DFT results

Hf substituting for Lu in Sr2LuBiO6 [C2/m] (1 in 4) was studied in optPBE-vdW (remark: doubtful), where its net spin magnetisation per cell equals 0.329 μ_B and its largest local magnetic moment (spin contribution) equals 0.036 μ_B.